Computed values

formula, space group, functional, result
monoclinic YScNi, "P21/m, No. 11", r2SCAN meta-GGA, Sc–Ni nearest-neighbor distance 2.53 Å; Y–Ni nearest-neighbor distance 2.58 Å
hexagonal Hf3Co2RhAl3, "P-62m, No. 189", r2SCAN meta-GGA, Rh–Al nearest-neighbor distance 2.50 Å; Co–Al nearest-neighbor distance 2.61 Å; Hf–Co nearest-neighbor distance 2.71 Å